Computed values

## IrOs2Te6 [Pbca]
r2SCAN results
net magnetization: 0.0 μ_B/atom

## SrMgBiH [P4/nmm]
HSE06 results
formation enthalpy: -0.7 eV/atom

## TiGe2O6 [P42/mnm]
r2SCAN results
volumetric mass density: 5.48 g cm⁻³
formation energy with respect to competing phases: 33 meV/atom
crystal binding energy relative to isolated atoms: 5.53 eV/atom

## Na2InAlSn4 [Cc], (100)-oriented surface
r2SCAN+rVV10 results
γ_surf: 0.7 J m⁻²